Simulation summary

## AuInGa₂ (P4/mmm, no. 123), constrained to the AuInSn₂ lattice
WC results
electronic DOS in a window of about ±0.2 eV centered on the Fermi energy: 0.477 states/eV per atom

## Fe₃AlNi₂ (P3m1, no. 156)
HISS results
electronic DOS in a window of about ±0.2 eV centered on the Fermi energy: 0.308 states/eV per atom
spin polarisation near the Fermi level: -19.47 %
maximum spin magnetic moment on a single atom: 3.284 Bohr magnetons

## ScHfAl (P4/nmm), on the lattice of ScHfSn
r2SCAN results
electronic DOS in a window of about ±0.2 eV centered on the Fermi energy: 0.861 states/eV per atom
direction-averaged Drude plasma frequency: 2.757 eV
ħω_p,ab: 3.060 eV
c-axis Drude plasma frequency: 2.020 eV
direction-averaged ρλ: 19.12 10⁻¹⁶ Ω m²
resistivity–mean free path product in the basal plane: 16.14 10⁻¹⁶ Ω m²

## Pd₂AuZn₃ (P4/mmm, no. 123)
AM05 results
electronic DOS in a window of about ±0.2 eV centered on the Fermi energy: 0.295 states/eV per atom

## Ba₂Pd₃ (Immm, no. 71), constrained to the Sr₂Pd₃ lattice
rev-vdW-DF2+U results
electronic DOS in a window of about ±0.2 eV centered on the Fermi energy: 0.291 states/eV per atom

## FeRu₃Al₄ (P4/mmm, no. 123), constrained to the FeNi₃Al₄ lattice
PBEsol results
electronic DOS in a window of about ±0.2 eV centered on the Fermi energy: 0.731 states/eV per atom
spin polarisation near the Fermi level: -13.37 %
maximum spin magnetic moment on a single atom: 0.517 Bohr magnetons

## TiZr₂MoN₄ (P3m1, no. 156), constrained to the TiNb₂MoN₄ lattice
vdW-DF-cx results
electronic DOS in a window of about ±0.2 eV centered on the Fermi energy: 0.681 states/eV per atom
spin polarisation near the Fermi level: 1.97 %
maximum spin magnetic moment on a single atom: 0.161 Bohr magnetons

## rock-salt scandium monoselenide (Fm3̄m, no. 225)
PBEsol results
electronic DOS in a window of about ±0.2 eV centered on the Fermi energy: 0.594 states/eV per atom
⟨vF⟩: 6.679 10⁵ m/s
direction-averaged Drude plasma frequency: 6.118 eV
direction-averaged ρλ: 9.336 10⁻¹⁶ Ω m²
relative energy E_rel (reference: P63/mmc structure): 38.78 meV atom⁻¹

## In₂Au₃As₅ (R3m, no. 160)
AM05 results
electronic DOS in a window of about ±0.2 eV centered on the Fermi energy: 0.559 states/eV per atom

## TiZrB2 (Amm2), on the lattice of TiTaB2
LDA results
electronic DOS in a window of about ±0.2 eV centered on the Fermi energy: 0.694 states/eV per atom
⟨vF⟩: 3.257 10⁵ m/s

## La₄O (Pm3̄m, no. 221)
PBEsol results
remark: doubtful
electronic DOS in a window of about ±0.2 eV centered on the Fermi energy: 1.177 states/eV per atom

## Ti₄AuCu (P4/mmm, no. 123)
OFR2 results
electronic DOS in a window of about ±0.2 eV centered on the Fermi energy: 0.549 states/eV per atom

## VIr₃ (Pm3̄m, no. 221)
r2SCAN results
electronic DOS in a window of about ±0.2 eV centered on the Fermi energy: 0.480 states/eV per atom
⟨vF⟩: 5.218 10⁵ m/s

## Al₂B₃P₄N (R3m, no. 160)
r2SCAN+SOC results
electronic DOS in a window of about ±0.2 eV centered on the Fermi energy: 0.052 states/eV per atom

## Ti4C2GeSn (P-6m2)
BEEF-vdW results
electronic DOS in a window of about ±0.2 eV centered on the Fermi energy: 0.442 states/eV per atom

## MAX-phase Zr₂InN, +1.5% strain applied along the [0001] axis
HSE06 results
electronic DOS in a window of about ±0.2 eV centered on the Fermi energy: 0.330 states/eV per atom
strain-induced change in total energy: 2.135 meV atom⁻¹
uniaxial stress σ (positive in tension): 2.573 GPa